Computed values

PtNi2 (Immm), neutral Ni vacancy, 27-atom cell / PBEsol (remark: doubtful) / total spin moment per cell: 15.51 μB
fluorite-type cobalt disilicide, neutral V_{Si}, 24-atom cell, Co-rich / PBEsol / formation energy E_f: 2.01 eV
WTe2 (tungsten ditelluride), free-standing 2D crystal / HSE06 / valence band maximum below the vacuum level: 5.03 eV
ThCr2Si2-type As2BaRu2, neutral V_{Ru}, 25-atom cell / r2SCAN / D(E) averaged from about 0.4 eV below to about 0.4 eV above EF: 0.441 states/eV per atom
AsGa3InSb3 (Amm2), neutral V_{Sb} (next to 2 Ga and 2 In), 32-atom cell / r2SCAN / mean radial shift ⟨Δr⟩ of the defect's first neighbours (negative if inward): -0.393 Å / maximum atomic displacement in the host lattice: 0.750 Å
Al2As2BSb(100) (Imm2), 7.8 Å film / TPSS (remark: doubtful: it includes the strain energy of another functional's geometry) / surface energy σ: 0.70 J m⁻²
Ge2MoSi4W2 (Cm), neutral V_{Si} (next to 2 Ge, 3 Si and 5 W), 27-atom cell / PBEsol / D(E) averaged from about 0.4 eV below to about 0.4 eV above EF: 0.350 states/eV per atom
AlInNi2Zr (Cmmm) / PBEsol / highest Γ-point phonon frequency of the simulation cell: 276.5 cm^-1
BiSSbTe2 (R3m) / PBEsol+D3 (remark: doubtful: it includes the strain energy of another functional's geometry) / E_form: -0.25 eV per atom
LaTiTaO6 (P312), (11-20) surface, 7.9 Å film / PBE / mean nearest-neighbor separation: 1.955 Å / slab thickness between the outermost nuclei: 7.045 Å / minimum distance between any two atoms: 1.784 Å
Ag (silver) (R-3m), (0001) facet, 7.0 Å film / PBE+D3 (remark: doubtful: it includes the strain energy of another functional's geometry) / surface energy σ: 1.37 J m⁻² [experimental value: Ag (Fm-3m): mean surface energy 1.14 J/m²]
Cd2Zn2SiGeS8 (C2/m) / RPBE+D3 / E_form: -0.51 eV per atom